Computed values

formula & space group & case & functional & average isomer shift relative to InSb [mm/s] \\
\hline
Sr$_2$Pd$_4$GaSb$_3$ & No. 115 & Sb-121 Moessbauer spectrometry & r2SCAN meta-GGA & 1.19 \\
Sc$_6$Mn$_2$Sb & No. 71 & Sb-121 Moessbauer spectrometry & r2SCAN meta-GGA & 1.65 \\
SbP$_2$O$_7$ & No. 14 & Sb-121 Moessbauer spectrometry & r2SCAN meta-GGA & 0.38 \\
ScNbCo2Sb2 & Pmn21 & 121Sb Mössbauer spectrum & r2SCAN meta-GGA & 2.84 \\
CaPd3Sb2 & C2/m & 121Sb Mössbauer spectrum & r2SCAN meta-GGA & 0.71 \\
Y$_5$ZrSb$_6$ & No. 12 & Sb-121 Moessbauer spectrometry & r2SCAN+rVV10 & 1.50 \\
Sb$_2$Te & No. 63 & Sb-121 Moessbauer spectrometry & r2SCAN+rVV10 & -3.24 \\
Zr$_2$TiNi$_4$Sb$_4$ & No. 6 & Sb-121 Moessbauer spectrometry & r2SCAN meta-GGA & 1.74 \\
Ba$_{11}$Cd$_6$Sb$_{12}$ & No. 12 & Sb-121 Moessbauer spectrometry & r2SCAN+rVV10 & 0.70 \\
Cs2NaSbF6 & R-3m & 121Sb Mössbauer spectrum & r2SCAN meta-GGA & -12.40 \\
RhPt3Sb8 & R-3 & 121Sb Mössbauer spectrum & r2SCAN meta-GGA & -0.39 \\
HfTi$_3$C$_2$Sb$_2$ & No. 156 & Sb-121 Moessbauer spectrometry & r2SCAN meta-GGA & 0.06 \\
SrSbAs & No. 8 & Sb-121 Moessbauer spectrometry & r2SCAN+rVV10 & -0.96 \\
ScZrTi$_2$Sb$_2$ & No. 107 & Sb-121 Moessbauer spectrometry & r2SCAN meta-GGA & 2.31 \\
Sr$_3$RhSb$_2$ & No. 62 & Sb-121 Moessbauer spectrometry & r2SCAN+rVV10 & 1.51 \\
KSbSeS & No. 5 & Sb-121 Moessbauer spectrometry & r2SCAN+rVV10 & -4.34 \\
Pd$_{12}$InSb$_3$ & No. 123 & Sb-121 Moessbauer spectrometry & r2SCAN meta-GGA & 0.47 \\
Sr8Sb5Te & I-4 & 121Sb Mössbauer spectrum & r2SCAN+rVV10 & 1.20 \\
Na$_2$SrHgSb$_2$ & No. 26 & Sb-121 Moessbauer spectrometry & r2SCAN+rVV10 & 0.63 \\
Zr2V6Sb9 & P4/nmm & 121Sb Mössbauer spectrum & r2SCAN meta-GGA & 0.11 \\
Ca$_2$Pd$_4$Sb$_3$As & No. 115 & Sb-121 Moessbauer spectrometry & r2SCAN meta-GGA & 0.94 \\
LaZn$_2$Sb$_2$ & No. 63 & Sb-121 Moessbauer spectrometry & r2SCAN meta-GGA & -0.26 \\
ZrTi$_3$C$_2$Sb$_2$ & No. 156 & Sb-121 Moessbauer spectrometry & r2SCAN meta-GGA & -0.02 \\
LiSb$_3$O$_8$ & No. 14 & Sb-121 Moessbauer spectrometry & r2SCAN meta-GGA & 8.19 \\